Computed values

Within r²SCAN+rVV10, ordered GeTe0.5Se0.5 (#26) (300 K) is found to have an a-axis κph within one 100 nm crystallite of 2.6 W m-1 K-1, a b-axis κph within one 100 nm crystallite of 1.8 W m-1 K-1 and a lattice contribution to the thermal conductivity along c within one grain of size 100 nm of 0.90 W m-1 K-1.

ordered Sc0.125Al0.875N (#8) (300 K) was studied in r²SCAN, where its median phonon mean free path for heat conduction equals 270 nm, its median group velocity of heat-carrying phonons equals 5.5 km s⁻¹ and its median heat-carrier lifetime equals 40 ps.

Nb3Cr3C (Fd-3m) was studied in r²SCAN, where its rms atomic displacement of niobium per Cartesian direction at 298 K equals 0.056 Å, its rms atomic displacement of chromium per Cartesian direction at 298 K equals 0.060 Å and its rms atomic displacement of carbon per Cartesian direction at 298 K equals 0.060 Å.

SrCaSn2O6 (#26) (600 K) was studied in r²SCAN, where its lattice thermal conductivity κL equals 2.7 W m-1 K-1, its lattice thermal conductivity κl in the absence of isotopic disorder equals 2.7 W m-1 K-1, its κph with boundary scattering for 100 nm grains equals 2.3 W m-1 K-1, its lattice contribution to the thermal diffusivity equals 0.89 mm²/s, its CV per unit volume equals 3.03 MJ/(m³ K) and its specific-heat-weighted anharmonic phonon linewidth in percent of frequency equals 5.6.